DFT results

hexagonal ammonium chloride (NH4Cl) [P63mc] was studied in r2SCAN+rVV10, where its nearest-neighbour bond length d(N–H) equals 1.03 angstrom and its nearest-neighbour bond length d(H–Cl) equals 2.14 angstrom. Within r2SCAN+rVV10, triclinic C13H11CuN3O5S [P1] is found to have a K/G of 2.42, a longitudinal speed of sound of 3.31 km/s, a transverse elastic wave velocity vt of 1.71 km/s, an average sound velocity of 1.91 km/s, a characteristic Debye temperature Θ of 261 K and a κL,min of 0.79 W/mK. Within r²SCAN, rhombohedral Rh4Mg3Lu [R-3m] is found to have a density of electronic states at εF of 0.46 per eV per atom. rhombohedral yttrium dichloride (YCl2) [R3m] was studied in r2SCAN+rVV10, where its μ_Y equals 0.33 μB. Within r²SCAN, hexagonal GaAu2La [P63/mmc] is found to have a L* (CIELAB colour) of 74, a CIELAB red-green coordinate a* of 2, a color parameter b* of 5 and a C* of 6. Within r²SCAN, tetragonal Mn2V3 [P4/mmm] is found to have a magnetization M of 0.0 μ_B/atom. Within r2SCAN shifted to the HSE06 gap, monoclinic CsNpS2O8 [P21/c] is found to have a refractive index along the b axis at 589 nm of 1.65, a refractive index n at 53° from [100] (λ = 589 nm) of 1.66 and a n(589 nm) at 24° from c of 1.67. Within r²SCAN, tetragonal Al4Pt3RhY2 [P-4m2] is found to have an absorptive part of the interband relative permittivity at 3 eV of 7.5 and an absorptive part of the interband relative permittivity at 5 eV of 6.8.